Ba2LaCu3O6 (barium lanthanum copper oxide) in P4/mmm, neutral missing Ba atom, 24-atom cell, from the pure elements | MACE-MPA-0 (machine-learned potential) | energy of formation: 6.29 eV
RuCoZnGe (ruthenium cobalt zinc germanide) in F-43m, (110) slab, 4.1 Å film | PBEsol | E_vac − EF: 4.81 eV
Y2TaNbO8 (yttrium tantalum niobium oxide) in C2, substitutional N impurity at the O site (site 1 of 4), 1 in 16 | r²SCAN | lattice parameter along the a axis: 7.020 Å | lattice constant b: 11.00 Å | c-axis lattice parameter: 5.053 Å | d_avg (doped site to nearest atom): 1.977 Å | volume change per atom: 0.679 %
Cs2TiCl3Br3 in R3m | PET-OMat-S (machine-learned potential) | cell volume per atom: 35.6 Å3/atom
CsRbSiBrI5 in Imm2, (010) slab, 7.9 Å film | PET-OMat-S+D3(BJ) (machine-learned potential) | surface energy: 0.17 J/m^2
B4 magnesium oxide, (11-20) slab, 8.3 Å film | r²SCAN+D4 | ionisation energy: 5.81 eV [observed: MgO (Fm-3m): ionisation energy = 9.1 eV (UPS)]
TaNbP2 (tantalum niobium phosphide) in P-6m2, (11-20) slab, 6.6 Å film | PBEsol | E_vac − EF: 4.19 eV
monoclinic lanthanum tantalate, neutral missing Ta atom, 24-atom cell | LAK | total magnetization of the cell: 1 Bohr magnetons | largest on-site spin moment: 0.376 Bohr magnetons
intermetallic TiCd in P4/nmm, (100) slab, 5.7 Å film | PBEsol | surface energy: 1.41 J/m^2
MoGeSi in I4mm, (110) slab, 7.0 Å film | PBEsol | E_vac − EF: 4.19 eV
ZrWS2 (zirconium tungsten sulfide) in Pmm2, substitutional Se impurity at the S site (next to 4 W and 2 Zr), 25% Se | PBEsol | D(E) averaged from about 0.4 eV below to about 0.4 eV above EF: 0.608 states/eV per atom
Zr2NbC2N in P-3m1, (10-10) slab, 8.4 Å film | AM05 | D(E) averaged from about 0.2 eV below to about 0.2 eV above EF: 0.418 states/eV per atom
NbC in P63/mmc | LDA (remark: doubtful: it includes the strain energy of another functional's geometry) | E_f: -0.45 eV/atom [observed: NbC (Fm-3m): formation enthalpy = -33.4 kcal/mol (298 K)]
NbReSi in P31m | PBEsol | lattice parameter along the a axis: 6.821 Å | c-axis lattice parameter: 3.270 Å
MgZnO2 in P-4m2, Ag substituting for Mg, 1 in 8 | PET-OMat-S (machine-learned potential) | substitution energy E_sub: 6.09 eV
TiWCS in P-6m2 | PBEsol | D(E) averaged from about 0.4 eV below to about 0.4 eV above EF: 0.436 states/eV per atom
In5P3As2 in I-4m2 | SevenNet-0 (machine-learned potential) | cell volume per atom: 27.5 Å3/atom
InGaAlP3 (indium gallium aluminum phosphide) in P3m1 | r²SCAN | average electron effective mass: 0.16 mₑ
Ga4Se3S in P3m1, substitutional Fe impurity at the Ga site (site 6 of 8), 1 in 24 | PBE+D3(BJ) | total magnetization of the cell: 3 Bohr magnetons | largest on-site spin moment: 2.670 Bohr magnetons
NaAgO in F-43m, (110) surface, 4.0 Å film | RPBE | ionisation energy: 4.59 eV
Cu2WP2Cl2, neutral missing P atom in a sheet, 28-atom cell | PBEsol (remark: doubtful: the moment doesn't fit the electron count, so bands are partly filled on this k-mesh) | total magnetization of the cell: 0.500 Bohr magnetons | largest on-site spin moment: 0.110 Bohr magnetons
Zn4Te3S in P-43m | PBE | cell volume per atom: 27.0 Å3/atom
laitakarite (Bi4Se3), neutral missing Bi atom (next to 6 Se), 28-atom cell | PBE+D3(BJ) | average outward breathing displacement of the defect's nearest neighbours: 0.067 Å | maximum host-atom displacement: 0.243 Å
YAuZn4 in P6/mmm, (11-20) surface, 6.6 Å film | PBE | E_vac − EF: 4.07 eV
Ba2SrHf2TiO9 in Cmmm | MACE-MPA-0 (machine-learned potential) | E_f: -3.43 eV/atom
B1 potassium fluoride, (110) slab, 15.0 Å film | HSE06@PBE | theoretical energy gap: 6.67 eV [observed: bulk KF (Fm-3m): band gap = 11.0 eV]
intermetallic AlCu in C2/m, (100) slab, 8.6 Å film | PBE | average distance from each atom to its closest neighbor: 2.588 Å | distance between the top and bottom atomic planes of the slab: 6.541 Å | minimum interatomic distance: 2.571 Å
Ga2TeS, two-dimensional structure | HSE06@PBE | conduction band minimum below the vacuum level: 3.83 eV
ScInN2 (scandium indium nitride) in C2/m, (010) slab, 8.1 Å film | LDA (remark: doubtful: it includes the strain energy of another functional's geometry) | surface energy: 2.44 J/m^2
W3MoSSe7 in P3m1, neutral Se antisite on the W site (site 2 of 3), 36-atom cell, from the pure elements | PET-OMat-S+D3(BJ) (machine-learned potential) | energy of formation: 4.67 eV
3R-gallium selenide, neutral missing Ga atom (site 1 of 2), under -1% of biaxial strain in the (0001) plane, 28-atom cell, Ga-rich | PBE+D3(BJ) | energy of formation: 2.55 eV
intermetallic AuGa, thin film exposing the (001) face, about 13 Å thick, with Sn for the outermost Ga | PBEsol (remark: doubtful) | E_vac − EF: 4.38 eV